- amorphous InGaZnO4 (cooled at 3 K/ps), O atom (neighbours Ga at 1.94 Å (which has 5 O), Ga at 1.99 Å (5 O), Zn at 2.06 Å (4 O), In at 2.22 Å (6 O); H at 2.24 Å; 2.24 Å from the defect) at interstitial H (charge 0; as H on metal; nearest metals In at 2.0 Å, Ga at 2.1 Å, Ga at 2.7 Å, Ga at 2.7 Å and In at 2.8 Å): r2SCAN (remark: a learned potential made the glass; the structure isn't a minimum in HSE06; this form is never the stable one in HSE06) spin-up minus spin-down s-electron count in the atomic PAW sphere 0.002 electrons, on-site p spin magnetisation within the PAW radius 0.072 electrons